First-principles data

[DFT-r2SCAN] (100)-oriented CuAg4 surface (Cmcm), 5.9 Å thick film: specific surface energy = 1.1 J m-2
[r2SCAN+SOC] (100)-oriented Pd4La2P3 surface (I-4m2), 4.2 Å thick film (remark: doubtful: it includes the strain energy of another functional's geometry): specific surface energy = 1.4 J m-2
[r2SCAN+rVV10+SOC] NiTe (R3m), (11-20) surface, 20.7 Å film (remark: doubtful: it includes the strain energy of another functional's geometry): specific surface energy = 0.7 J m-2
[HSE12s] (110)-oriented GaHfSc2 surface (P4/mmm), 9.0 Å thick film (remark: doubtful: it includes the strain energy of another functional's geometry): specific surface energy = 1.3 J m-2